PET-OMat-S+D3(BJ) (machine-learned potential) gives rhombohedral Ag3BiSe3 (space group R3c) a ΔEf of -0.13 eV/atom.
DFT (PBEsol) gives tetragonal CrFePt2 (space group P4/mmm) a magnetic moment per atom of 0.00 Bohr magnetons per atom.
DFT (PBE) predicts that CoPd3AgCd3 (space group P4mm) has a calculated band-gap energy of 0.00 eV.
DFT (PBEsol) predicts that rhombohedral TiTaC2 (space group R-3m) (keeping the ScTaC2 lattice) has an electronic density of states near the Fermi level (within about 0.2 eV) of 0.330 states/eV per atom and a mean Fermi velocity ⟨vF⟩ of 6.291 10⁵ m/s.
DFT (PBEsol) gives monoclinic TaW2MoP4 (space group Cm) (+1.6% (001) biaxial strain, out-of-plane dimension fixed) an electronic density of states near the Fermi level (within about 0.2 eV) of 0.461 states/eV per atom, a strain energy Es of 13.38 meV atom⁻¹ and an average of the two in-plane principal stresses (tension taken as positive) of 8.992 GPa.
PBE+U gives orthorhombic EuNiSb (space group Pnma) a lattice parameter a of 7.666 angstrom, a b-axis lattice constant of 4.595 angstrom and a c-axis lattice parameter of 7.636 angstrom.
PET-OMat-S (machine-learned potential) gives trigonal ordered Cd0.75Zn0.25Te (space group P3m1) a V/N of 34.6 Å³/atom.
rev-vdW-DF2 gives monoclinic CTe3O (space group Cm) a V/N of 22.2 Å³/atom.